Computed values

Q: What does DFT (LDA) give for TiNiIn (space group P-62m) (remark: doubtful: it includes the strain energy of another functional's geometry)?
A: The E_form is -0.33 eV per atom.

Q: What does r²SCAN+rVV10 give for Al2SSe2 (space group I41md)?
A: The volume per atom is 26.8 Å³/atom.

Q: What does DFT (LDA) give for In3BSbPAs2 (space group Cm) (remark: doubtful: it includes the strain energy of another functional's geometry)?
A: The E_form is 0.10 eV per atom.

Q: What does DFT-r2SCAN give for ScAuIn (space group F-43m)?
A: The volume per atom is 22.9 Å³/atom.